r2SCAN meta-GGA predicts that Ba3Nd2Y2O9 (R32) has a hydrostatic piezoelectric coefficient of 0.0 pC/N, a largest piezoelectric shear coefficient of 3.9 pC/N and a largest coupling of a shear thickness vibration of 0.1 %. r²SCAN+rVV10 gives LuCuSe2 (P3m1) a bulk modulus of 75 GPa.